Calculations on a gallium-for-phosphorus substitution in InP (charge 0, spin 1, about C3v symmetry, nucleus: In with 4 P at 2.56 Å, 6.46 Å from the atom with the most spin, mean of 6 alike) with DD-PBE0 on HSE06 geometries (remark: the ground state is unsure) yield a Voronoi spin population of the atom of 0.013 electrons.

With PBEsol ΔSCF on r2SCAN+rVV10 geometries, we obtain for a Cl atom (bonded to 3 Ag of the surface) of the adsorbed product of the step MoO2Cl2 → MoO2Cl* + Cl* on uncovered (111) face of silver (0.87 nm⁻² coverage) (remark: not checked against measurements; the product may have lower forms) a ΔBE(Cl 2p3/2) vs. Cl bonded to Mo in MoO2Cl2(g) (adsorbate-free surface work function Φ added) of -4.29 eV.

Calculations on a wurtzite Al0.67Sc0.33N(0001) capacitor with short-circuited Pt(111) electrodes (8 cation planes thick, ordered alloy with zigzag chains of the rarer cation, fcc Pt strained to fit the film, abrupt single-domain model, with Ti in place of the metal of the electrode's first plane at its top interface, at the top electrode) with PBEsol with a finer k-mesh on r2SCAN+rVV10 geometries (remark: the same calculation in r2SCAN+rVV10 missed its lab check; an electrode reconstructed; includes any change in the interface's bonding) yield a ferroelectric modulation of the electron barrier height (polarisation away from minus towards the electrode) of -0.19 eV.

Calculations on one impact of a neutral 25 eV Ar atom on pristine monoclinic HfO2(-111) (tilted 75° from normal incidence, impact parameter 1.67 Å relative to Hf 0.9 Å under the top and 1.94 Å relative to O 0.4 Å under the top, 0 K) with r2SCAN molecular dynamics (remark: not checked against measurements; the total energy wasn't well conserved; the error in the total energy is over a tenth of the energy lost; one trajectory, not a mean) yield a kinetic energy Ek of Ar after scattering from the surface of 23.47 eV and a scattered Ar energy normalized to its incident energy of 93.9 %.

Calculations on an O atom (bonded to 4 Zn; 3.88 Å from the defect) at an O vacancy (charge +2; the missing O was bonded to 4 Zn; nearest metals Zn at 2.3 Å, Zn at 2.4 Å, Zn at 2.6 Å, Zn at 3.3 Å and Zn at 3.4 Å) in amorphous Ga-Zn oxide (Ga:Zn = 1:5) with HSE06 on r2SCAN geometries (remark: such values missed their lab check; a learned potential made the glass) yield a ¹⁷O NMR quadrupolar coupling parameter C_Q of -3.07 MHz.

Calculations on a defect pair of sulfur at a substitutional site and a fluorine interstitial in Ge (energetically preferred configuration in each charge state) with HSE06 yield a ΔV_rel (q = +1, EF = EV) of 12.2 Å^3, a V_rel (q = +1, EF = CBM) of 20.4 Å^3, a change in formation energy per unit tensile biaxial strain in the (001) plane for charge state +1 with the Fermi level at the valence band maximum of -72 meV/%, a strain derivative of the defect formation energy for uniaxial stress along [110] (tensile strain positive), charge state +1, EF at the VBM, minimum over defect orientations of -50 meV/% and a strain coefficient of the formation energy (tension positive) for uniaxial loading along [110] with free lateral relaxation, most positive over orientations, charge +1, Fermi level at EV of -20 meV/%.

Calculations on a defect pair of a boron-for-gallium substitution and a lithium-for-gallium substitution in GaN (spin state with total moment 1 μB for defect charge +1 and 0 μB for defect charge 0, metastable form of the defect at charge +1) with HISS (remark: the same atoms are lower as another defect; such values missed their lab check) yield a PL FWHM (0 K, electron capture, initial charge +1) of 0.50 eV.

Calculations on the reaction HI* → H* + I* on Rh(111) precovered with 1.3 hfac per nm² (1.57 nm² cell, hfac: hexafluoroacetylacetonate) with optB88-vdW//rev-vdW-DF2 (remark: the same calculation in rev-vdW-DF2 missed its lab check on clean surfaces' barriers; any barrier to entering the layer is left out; the saddle is mainly another motion than the bond's breaking) yield an Ea,app (from the gas-phase reactant) of -0.94 eV.

Calculations on the elementary step CH2CO(ads) → CH2(ads) + CO(ads) on MnP-structured RhSi(011) (cell axes b < a < c) terminated by Si, at Si precoverage of 15.2 nm⁻² (periodic surface cell of 1.58 square nanometres) with rev-vdW-DF2 (remark: this method missed its lab check on clean surfaces' barriers) yield an intrinsic activation energy of the surface step, from the adsorbed reactant of 1.85 eV and an Ea,app (from the gas-phase reactant) of -0.07 eV.

With PBEsol, we obtain for the band of the wag of GeH2 bonded to two Ge (one mode per cell) at the reacting site after the step Ge2H6(g) → Ge2H5* + H* (at the two atoms of one dimer (bare Ge and bare Ge)) on H/Si(001)-(2×1) (fully covered apart from the reacting sites) (slab model with a cell area of 2.4 nm²) (remark: not checked against measurements; the product may have lower forms; rough, from few k-points) an in-plane IR intensity per cell (x + y) of 360 km/mol.

With r2SCAN, we obtain for an O atom (bonded to 3 Ga; 1.54 Å from the defect) at an O vacancy (charge +2; the missing O was bonded to 2 Ga; nearest metals Ga at 1.6 Å, Ga at 2.7 Å, Zn at 2.8 Å, Ga at 3.1 Å and In at 3.5 Å) in amorphous In-Ga-Zn oxide (In:Ga:Zn = 1:3:2) (remark: such values missed their lab check; a learned potential made the glass; includes a lasting rearrangement of the glass) a ¹⁷O NMR quadrupolar coupling parameter C_Q of 5.76 MHz and an electric-field-gradient (EFG) asymmetry η of 0.28.

Calculations on a surface O atom (bonded to H and Ta, and to Zr of the adsorbate; donating an H bond to O; 1.2 Å below the adsorbate-free surface's top heavy atom) beside the adsorbed product of the step O-H* + Zr(NEtMe)4 → O-Zr(NEtMe)3* + HNEtMe on Ta2O5 (amorphous, 4.7 surface OH per nm²) (0.79 nm⁻² coverage) with r2SCAN ΔSCF on r2SCAN+rVV10 geometries (remark: its lab check passed, but had no case like this; one small patch, and a learned potential made the glass; the surface is metastable, as it has a lower form; the product may have lower forms) yield an O 1s BE (vs. E_vac of the adsorbate-free surface, one-point calibration to experiment) of 536.25 eV, a binding energy offset of the oxygen 1s photoemission peak from the substrate's own peak of 1.02 eV, an O 1s BE shift from the substrate line (initial-state part only) of 0.26 eV and a ΔBE_final(O 1s) vs. substrate peak of 0.76 eV.

With HSE06, we obtain for a defect pair of a lanthanum-for-aluminum substitution and a silicon-for-aluminum substitution in alpha-Al2O3 [R-3c] (charge 0, spin 1/2, about C1 symmetry, nucleus: O with 1 Si at 1.69 Å and 3 Al at 1.89 to 2.10 Å, 1.69 Å from the atom with the most spin) (remark: this charge is never the stable one) an oxygen-17 hyperfine interaction tensor eigenvalue closest to zero of -45.5 MHz, an intermediate-magnitude principal value of the ¹⁷O hyperfine tensor of -45.8 MHz, an oxygen-17 hyperfine interaction tensor eigenvalue farthest from zero of -61.5 MHz and a core-polarization contribution to the ¹⁷O isotropic hyperfine coupling constant of 2.99 MHz.

With HSE06, we obtain for a defect pair of tin at a substitutional site and a hydrogen interstitial in diamond (C) (energetically preferred configuration in each charge state) (remark: the pair may not be bound) a formation energy change ΔE_form of the defect in charge state 0 for a -1.5% hydrostatic change in cell volume of 940 meV, a formation energy change ΔE_form of the defect in charge state 0 for a +1.5% hydrostatic change in cell volume of -919 meV, a formation energy shift for q = 0 under -2% in-plane biaxial strain on (001), energetically preferred orientation of 1908 meV, a formation energy shift for q = 0 under +2% in-plane biaxial strain on (001), energetically preferred orientation of -2293 meV, an E_form(ε = -1%) − E_form(ε = 0), uniaxial σ ∥ [110], q = 0, lowest-energy orientation of 461 meV and an E_form(ε = +1%) − E_form(ε = 0), uniaxial σ ∥ [110], q = 0, lowest-energy orientation of -684 meV.

With rev-vdW-DF2, we obtain for the atomic H adsorbate on the TiSi (210) facet terminated by both Si and Ti (axes b < c < a, the most weakly bound atom of an adsorbed layer of 10.3 H atoms/nm² (10 per cell), with the others left on the surface, most stable site) a lowest of the three H normal-mode frequencies in a rigid host of 660 cm-1, a median of the three hydrogen vibration frequencies in the rigid-lattice approximation of 750 cm-1 and a H local vibrational mode (LVM) frequency, highest of three, host frozen of 1445 cm-1.

Calculations on the gas-phase dissociative ionization e⁻ + ScCp2Br → ScCp2 + Br⁺ + 2 e⁻ with r2SCAN-D4//ωB97X-D3(BJ) (remark: not checked against measurements) yield a 0 K thermochemical threshold energy of 16.25 eV.

Calculations on the reaction AlI2* + F* + HI(g) → AlI3* + HF(g) at a top Al atom (originally bonded to 6 F) on 6-fold site of α-AlF3(01-12) (in-plane supercell area: 1.92 nm2) with HSE06-D3(BJ)//r2SCAN+rVV10 (remark: not checked against measurements; a state may be metastable) yield a reaction energy of ligand uptake of 1.82 eV.

Calculations on a potassium-for-ruthenium substitution in RuSi [Pm-3m] with r2SCAN yield a Bader charge on K of 0.43 e, a K magnetic moment of 0 Bohr magnetons, a defect relaxation volume of 14.3 Å^3, a minimum K-Si distance of 2.68 angstrom and a minimum K-Ru distance of 2.97 angstrom.

Calculations on a manganese-for-hafnium substitution in ordered Hf0.5Zr0.5O2 [Pc] (polar orthorhombic phase, Hf and Zr in alternate (001) planes, charge -1, spin 2, about C1 symmetry, nucleus: O with 1 Mn at 1.97 Å, 1 Hf at 2.07 Å and 1 Zr at 2.20 Å, 1.97 Å from the atom with the most spin) with HSE06 (remark: the sign means little, as η is near 1) yield a ¹⁷O quadrupole coupling constant of -3.33 MHz and an EFG asymmetry (Vxx − Vyy)/Vzz of 0.93.

Calculations on a foreign Ga atom on the (111) crystal face of Cu [Fm-3m] (unreconstructed (557) slab with close-packed, square-faceted steps and 12.4 Å terraces, Ga embedded in the outermost layer on central terrace Cu sites at 7.6 Å intervals parallel to the step) with PBEsol (remark: converged only to about 0.04 eV) yield a work function change relative to the clean surface of 0.00 eV.

With LAK on r2SCAN geometries, we obtain for an O atom (bonded to 3 Ga at 1.85 to 1.95 Å) (the 4th highest in coupling of 4 such) in amorphous Ga2O3 (defect-free, quenched sample 7) (remark: such values missed their lab check; a learned potential made the glass) a ¹⁷O NMR quadrupolar coupling parameter C_Q of 4.97 MHz.

Calculations on gaseous SeCl(NiPr2) (name: chloro(diisopropylamido)selenium) with ωB97M-V without VV10//ωB97X-D3(BJ) yield a dipole moment of 3.28 D.

Calculations on interstitial Si near the interface of Si4O5N2 on Si(001) (4.4 Å into the amorphous Si4O5N2 from interface 1, bonded to 1 N + 1 O at charge +2, bonded to 1 H + 1 N + 1 O + 1 Si at charge 0) with r2SCAN (remark: one site in one model; the defect moves or rebonds away from this site; the same calculation in HSE06 missed its lab check) yield an effective U for charge state +1 of -1.49 eV.

Calculations on a defect pair of antisite carbon on the silicon sublattice and antisite carbon on the silicon sublattice in 3C-SiC (3C polytype, charge +1, Cs symmetry, local vibrational mode: the 3rd highest of 5, mostly of atoms other than the defect's C and C, in a phonon gap) with r2SCAN (remark: its lab check passed, but had no case like this) yield a harmonic vibrational frequency shift on substituting ¹³C for both ¹²C atoms of the defect of -1.1 cm-1.

Calculations on Ta72C18N10 (amorphous) (rapidly cooled from the melt, vibrations excluded) with r2SCAN + Kubo-Greenwood on PBEsol geometries (remark: this method missed its lab check on glasses; a learned potential made the glass) yield a residual resistivity of 194 μΩ cm.

With r2SCAN on r2SCAN+rVV10 geometries, we obtain for a surface Ti atom (bonded to 8 Si, and to Cl and Mo of the adsorbate; level with the adsorbate-free surface's top heavy atom) beside intact adsorbed MoOCl4 on pristine (001) facet of C54-type TiSi2 (0.64 nm⁻² coverage) (remark: the thin slab distorts; the surface is metastable, as it has a lower form; partly dissociated, with a bond stretched by over 18%; at best metastable, as a reacted form is lower) a ground-state partial charge on Ti from Bader analysis of 1.37 e and a Ti Bader charge (core-hole state, incl. hole charge) of 0.96 e.

Calculations on an Al atom (bonded to C, and to 3 Mo of the surface) of intact adsorbed AlHMe2 on bare Mo(110) (coverage 0.89 per nm²) with r2SCAN ΔSCF on r2SCAN+rVV10 geometries (remark: its lab check passed, but had no case like this; partly dissociated, with a bond stretched by over 18%; its calibration, in a metal, may not carry over; at best metastable, as a reacted form is lower) yield an Al 2p3/2 core-level binding energy (CLBE, Fermi-level reference, aligned to one measured peak) of 72.58 eV.

Calculations on niobium in place of an nickel atom in amorphous Ni50Ta50 (sample mean, one value per site) with PBEsol on r2SCAN geometries (remark: the same calculation in r2SCAN missed its lab check; a learned potential made the glass; some hops end in hardly any well; only 1 site gave a value; sites were chosen for an easy hop of the host's atom) yield an activation energy offset from nickel self-diffusion by vacancy hopping (migration energy difference minus vacancy binding energy) of 0.50 eV.

With HSE06, we obtain for Pd(i) migration in rhombohedral LaAlO3 (path: the lowest for long-range travel, charge +2) (remark: not checked against measurements) a migration energy of 3.53 eV.

With rev-vdW-DF2, we obtain for CH2/NiAl(100) (Al-terminated) (remark: this method missed its lab check) a formation energy w.r.t. CH4(g) + H2(g) of 0.07 eV.

Calculations on V_O in a-In-Ga-Zn-O (In:Ga:Zn = 5:1:3) (EF = EC, 17 sampled sites capable of trapping electrons) with HSE06 (relaxed in HSE06) (remark: a learned potential made the glass; not checked against measurements) yield a site fraction with stable q = +2 of 94 % and a site fraction with stable q = 0 of 6 %.

With HSE06, we obtain for a defect pair of an aluminum-for-silicon substitution and a sulfur-for-oxygen substitution in α-quartz SiO2 (charge 0, spin 1/2, about C1 symmetry, nucleus: Si with 3 O at 1.59 to 1.60 Å and 1 S at 2.12 Å, 2.12 Å from the atom with the most spin) (remark: the isotropic part lacks core polarization) a ²⁹Si HFC Axx (principal value of smallest magnitude) of 24.6 MHz, a middle principal silicon-29 HFC value by magnitude of 25.1 MHz and a largest-magnitude principal value of the ²⁹Si hyperfine tensor of 26.4 MHz.